1. ordered K<sub>0.5</sub>Rb<sub>0.5</sub>AlGeO<sub>4</sub> [P3, no. 143], H-for-O substitution (site 3 of 4), 12.5% H-doped: RPBE net spin magnetization integrated over the cell 1 μ_B, max. atomic spin moment m<sub>s</sub> 0.191 μ_B
2. ordered Sn<sub>0.5</sub>Si<sub>0.5</sub>O<sub>2</sub> [I4<sub>1</sub>md, no. 109]: mBJ reciprocal of the direction-averaged inverse hole effective mass 1.614 m_0